compound  symmetry  case  method  remark  WF [eV]
Sc4AsSe4  I4/m  (001) surface, 5.4 Å film  r2SCAN meta-GGA  -  3.6
Al5 Co1 Pd4  P4/mmm, no. 123  (101) facet, 11.6 Å thick  r2SCAN meta-GGA  doubtful  4.3
TiNb2Mn3  P4/mmm  (110) surface, 4.2 Å film  mBEEF  doubtful  4.3
Y3RhAl3Sn2  P-62m  (10-10) surface, 12.4 Å film  DFT (PBEsol)  -  3.4
Ag1 Cu4 Pt2  R3m, no. 160  (11-20) facet, 5.4 Å thick  BEEF-vdW  -  4.8
RuCoCu  -  (10-10) film, about 9 Å thick  HISS  doubtful  4.3
Au3 La3 Y2  -  (001) thin film, ~11 Å thick, indexed on the ordered crystal's axes  HSE06 hybrid DFT  -  2.9
Mo2 V5  C2/m, no. 12  (100) facet, 9.0 Å thick  r²SCAN+SOC  -  3.8
Co2 Ni4 Pd3  C2/m, no. 12  (110) facet, 10.2 Å thick  HSE06 hybrid DFT  -  4.3
In5 Ir2  C2/c, no. 15  (001) facet, 3.8 Å thick  DFT (PBEsol)  -  4.1
ZrAuCu  -  (100) film, about 8 Å thick, with Ti for the outermost Au  r2SCAN meta-GGA  doubtful  3.5
C1 Y2  -  (10-11) thin film, ~9 Å thick, outermost Y replaced by Sc  HSE06 hybrid DFT  -  2.9